First-principles data

DFT (PBE) run on BiSb (P21/m), -3% uniaxial strain along [001] finished: uniaxial stress, positive in tension = -2.241 GPa
DFT (PBEsol) run on LaCu2Si2 (I4/mmm), +4.5% uniaxial strain along [110] (remark: doubtful) finished: uniaxial stress, positive in tension = 5.805 GPa
DFT (PBEsol) run on Ge4TeSe3 (R3m), +1.2% uniaxial strain along [0001] finished: uniaxial stress, positive in tension = 0.519 GPa
SevenNet-0 (machine-learned potential) run on Fe4Co3Ni (Cmmm), -1.5% uniaxial strain along [010] (remark: doubtful: it relaxed to a cell whose proportions differ from the given one's by over 8%) finished: uniaxial stress, positive in tension = 0.353 GPa
DFT (PBEsol) run on tetragonal BaIn2 (No. 129), -1.5% uniaxial strain along [110] (remark: doubtful: the k-mesh, or the interpolation on it, may be too coarse) finished: uniaxial stress, positive in tension = -0.302 GPa
DFT (PBEsol) run on monoclinic WMoO6 (No. 4), +0.75% uniaxial strain along [100] finished: uniaxial stress, positive in tension = 0.631 GPa
DFT (PBE) run on orthorhombic K4Sb2O5 (No. 38), -3.6% uniaxial strain along [001] finished: uniaxial stress, positive in tension = -1.362 GPa
DFT (PBEsol) run on trigonal CuAl5 (No. 164), -4.5% uniaxial strain along [0001] finished: uniaxial stress, positive in tension = -1.700 GPa
DFT (PBEsol) run on orthorhombic PdAuSn8 (No. 21), +0.8% uniaxial strain along [010] finished: uniaxial stress, positive in tension = 0.242 GPa
DFT (r2SCAN) run on monoclinic W3MoO12 (No. 8), +2.4% uniaxial strain along [100], other dimensions held finished: uniaxial stress, positive in tension = 5.405 GPa
r²SCAN+D3(BJ) run on Ta2W2Se7Te (P1), +0.8% uniaxial strain along [001] finished: uniaxial stress, positive in tension = 1.105 GPa
MACE-MPA-0 (machine-learned potential) run on monoclinic SnSiO4 (No. 4), +4.5% uniaxial strain along [010], other dimensions held (remark: doubtful: it relaxed to a cell whose proportions differ from the given one's by over 8%) finished: uniaxial stress, positive in tension = 3.125 GPa
DFT (PBEsol) run on stannite Cu2CdSiTe4 (I-42m), +2.4% uniaxial strain along [110], other dimensions held (remark: doubtful) finished: uniaxial stress, positive in tension = 2.146 GPa
DFT (LDA) run on zinc-blende ZnS (F-43m), +2% uniaxial strain along [111], other dimensions held (remark: doubtful) finished: uniaxial stress, positive in tension = 2.914 GPa
DFT (PBEsol) run on rhombohedral Nd2Li3Ag (No. 166), +3% uniaxial strain along [0001], other dimensions held finished: uniaxial stress, positive in tension = 1.457 GPa
DFT (r2SCAN) run on rhombohedral LaYAl2O6 (No. 155), +2.4% uniaxial strain along [11-20] finished: uniaxial stress, positive in tension = 7.394 GPa
DFT (PBEsol) run on β-silicon nitride (No. 176), +3% uniaxial strain along [0001], other dimensions held finished: uniaxial stress, positive in tension = 14.74 GPa
PET-MAD-S 1.6+D3(BJ) (machine-learned potential) run on monoclinic antimony sulfoiodide (No. 11), -0.5% uniaxial strain along [100] finished: uniaxial stress, positive in tension = -0.072 GPa
DFT (r2SCAN) run on orthorhombic KBiHf2O6 (No. 25), -3% uniaxial strain along [010] finished: uniaxial stress, positive in tension = -7.270 GPa
DFT (r2SCAN) run on SiO2 (P6222), +1.5% uniaxial strain along [1-100], other dimensions held finished: uniaxial stress, positive in tension = 3.182 GPa
DFT (PBE) run on AgCu3O2 (Cmce), +2% uniaxial strain along [100] (remark: doubtful) finished: uniaxial stress, positive in tension = 0.558 GPa
GFN1-xTB (tight binding) run on monoclinic In2Ga2AlAs5 (No. 8), +1.5% uniaxial strain along [001] finished: uniaxial stress, positive in tension = 0.689 GPa
DFT (PBE) run on CdZn3Se3Te (Cm), -3.6% uniaxial strain along [010] finished: uniaxial stress, positive in tension = -2.267 GPa
DFT (PBEsol) run on PdPtSn8 (C222), +3% uniaxial strain along [100] finished: uniaxial stress, positive in tension = 2.661 GPa
DFT (r2SCAN) run on rhombohedral Mo2As2O (No. 166), +3% uniaxial strain along [0001], other dimensions held (remark: doubtful) finished: uniaxial stress, positive in tension = 4.491 GPa
DFT (PBE) run on monoclinic GeSi5N8 (No. 6), -2.25% uniaxial strain along [001], other dimensions held finished: uniaxial stress, positive in tension = -8.804 GPa
DFT (PBE) run on PbGe3Si2N8 (Pm), -3.6% uniaxial strain along [010] finished: uniaxial stress, positive in tension = -13.25 GPa
DFT (PBE) run on orthorhombic PdNi2 (No. 71), +1.5% uniaxial strain along [001], other dimensions held (remark: doubtful) finished: uniaxial stress, positive in tension = 3.729 GPa
DFT (PBEsol) run on alpha-germanium nitride, -2.25% uniaxial strain along [1-100], other dimensions held finished: uniaxial stress, positive in tension = -6.851 GPa
rev-vdW-DF2 run on trigonal Ge2BiGaTe5 (No. 156), +1% uniaxial strain along [1-100] finished: uniaxial stress, positive in tension = 0.101 GPa
DFT (PBE) run on GeSi2O6 (C222), +1.6% uniaxial strain along [100], other dimensions held finished: uniaxial stress, positive in tension = 3.003 GPa
AM05 run on 2H delafossite copper indium oxide, +2% uniaxial strain along [0001] (remark: doubtful) finished: uniaxial stress, positive in tension = 4.866 GPa